Calculated properties

Calculations on the band of the antisymmetric deformation of CH3 bonded to N (the higher in wavenumber of 2 such; 2 modes per cell) at the reacting site after the step O-H* + O-Hf(NEtMe)3* → (O)2Hf(NEtMe)2* + HNEtMe (earlier: Hf(NEtMe)4 binds at O-H and loses NEtMe as HNEtMe) on OH-terminated amorphous SiO₂ (4.1 OH nm⁻²) (lateral cell size 1.5 nm²) with r²SCAN+rVV10 (remark: not checked against measurements; one small patch, and a learned potential made the glass; the product may have lower forms) yield an out-of-plane IR intensity per cell of 6.4 km/mol.

Calculations on the band of the scissor of NH2 bonded to Si (6 modes per cell) on β-Si₃N₄(101̄0) functionalized with NH₂ at 4.5/nm² and NH at 4.5/nm² (lateral cell size 1.3 nm²) with DFT-PBEsol (remark: not checked against measurements; rough, from few k-points) yield an IIR per cell (in-plane, x + y) of 34 km/mol.

Calculations on the band of the bend of OH bonded to two Al and Mo (2 modes per cell) at the reacting site after the step O-H* + O-MoF5* → (O)2MoF4* + HF (earlier: MoF6 binds at O-H and loses F as HF) on hydroxylated α-Al₂O₃(0001) with a bridging OH density of 15.3 nm⁻² (lateral cell size 1.4 nm²) with DFT-PBEsol (remark: not checked against measurements; the product may have lower forms; less sure, as it couples to atoms that were held; rough, from few k-points) yield an IIR per cell (in-plane, x + y) of 480 km/mol.

With DFT-PBEsol, we obtain for the band of the wag of PH2 bonded to Si (one mode per cell) at the reacting site after the step PH3(g) → PH2* + H* (at the two atoms of one dimer (bare Si and bare Ge)) on clean (2 × 1) Si(001) surface (lateral cell size 2.4 nm²) (remark: not checked against measurements; the product may have lower forms) an out-of-plane IR intensity per cell of 1.5 km/mol.

Calculations on the band of the N-H stretch of hydrogen-bonded NH bonded to two Si (mixed with the O-H stretch of hydrogen-bonded OH bonded to Si; the higher in wavenumber of 2 such; one mode per cell) on a-Si₂N₂O with NH₂, OH and NH surface densities of 1.7, 3.4 and 3.4 nm⁻² (lateral cell size 1.2 nm²) with r²SCAN+rVV10 (remark: not checked against measurements; one small patch, and a learned potential made the glass) yield an out-of-plane IR intensity per cell of 3.4 km/mol.

Calculations on the band of the bend of OH bonded to Hf (3 modes per cell) on hydroxylated monoclinic HfO2(-111), with 2.3 terminal OH, 2.3 bridging OH and 2.3 H2O per nm² (1.3 nm² cell) with DFT-PBEsol (remark: not checked against measurements; rough, from few k-points) yield an IIR per cell (in-plane, x + y) of 330 km/mol.

With r²SCAN+rVV10, we obtain for the band of the torsion of OH2 bonded to Zr (3 modes per cell) on hydroxylated (1̄11) face of monoclinic-phase ZrO₂ with singly coordinated OH at 2.3 nm⁻², bridging OH at 2.3 nm⁻² and molecular H₂O at 2.3 nm⁻² (lateral cell size 1.3 nm²) (remark: not checked against measurements) an out-of-plane IR intensity per cell of 37 km/mol.

With r²SCAN+rVV10, we obtain for the band of the Ge-H stretch of GeH bonded to three Ge (one mode per cell) at the reacting site before the step Ge-H* + SiMe3(NMe2) → Ge-SiMe3* + HNMe2 on H-passivated Ge(100)-2×1 surface made up of H–Ge–Ge–H dimers (lateral cell size 1.3 nm²) (remark: not checked against measurements; this method's intensities are noisy on Si and Ge, and weak ones by twofold or more) an out-of-plane IR intensity per cell of 28 km/mol.

With r²SCAN+rVV10, we obtain for the band of the bend of GaH bonded to three N (9 modes per cell) on GaN(0001), with H on three in four of the top Ga atoms (lateral cell size 1.0 nm²) (remark: not checked against measurements; the slab has an unscreened polarization field) an out-of-plane IR intensity per cell of 0.0 km/mol.

Calculations on the band of the Al-Cl stretch of Cl bonded to Al and Ru (one mode per cell) at the reacting site after the step AlCl3 → AlCl2* + Cl* on Ru(0001) with no preadsorbed species (lateral cell size 1.0 nm²) with r²SCAN+rVV10 (remark: not checked against measurements; the product may have lower forms) yield an out-of-plane IR intensity per cell of 6.1 km/mol.